First-principles data

K$_{4}$P$_{2}$S$_{6}$·4H$_{2}$O (P2$_{1}$/c) by r²SCAN → electron Fröhlich coupling constant 3.45, electron polaron stabilization energy 98 meV, polaron-renormalized electron effective mass 1.7 m_0, hole–LO-phonon Fröhlich coupling α$_{h}$ 8.18, effective LO phonon energy ħω_LO 27 meV
AlInMgTe$_{4}$ (I$\bar{4}$) by r2SCAN+rVV10 and r2SCAN → electron Fröhlich coupling constant 0.550, electron polaron stabilization energy 15 meV, polaron-renormalized electron effective mass 0.47 m_0, hole–LO-phonon Fröhlich coupling α$_{h}$ 0.746, E$_{b}$ (hole polaron) 20 meV, hole effective mass including the polaron correction 0.91 m_0